Relaxed structures from a DFT study of a free-standing (112) film of 4 cation layers cut from tetragonal (P42/nmc) Hf0.5Zr0.5O2; indexed on a 3.6 × 3.6 × 5.2 Å cell, Hf and Zr in alternate planes, bare

They can include metastable forms, forms that only their symmetry keeps from distorting, and reference structures, such as a clean host or a free molecule. Many lattices were held, and may come from another functional. Learned potentials proposed many of the starting structures, and made any amorphous part.

A film (4 Hf, 16 O and 4 Zr atoms), relaxed in r2SCAN+rVV10:
24
Lattice="5.0625 0 0 0 7.2434 0 0 0 20.9" pbc="T T F"
O 1.827 2.196 6.995
O 4.047 5.361 7.477
Zr 2.607 0.599 7.791
O 1.623 5.98 7.766
Hf 2.709 3.902 7.917
O 4.016 2.263 8.004
O 1.116 3.832 9.141
Zr 0.106 5.727 9.081
O 1.352 0.793 9.423
O 3.862 0.167 9.451
Hf 4.989 2.3 9.737
O 3.707 4.107 9.817
O 1.174 5.817 11.082
Hf 2.456 0.381 11.161
O 1.338 2.505 11.445
O 3.89 1.881 11.471
Zr 2.636 4.196 11.814
O 3.646 6.094 11.763
O 1.488 0.414 12.898
Hf 0.178 6.02 12.981
Zr 0.08 2.08 13.106
O 4.154 3.942 13.126
O 1.512 4.554 13.418
O 4.361 0.487 13.905
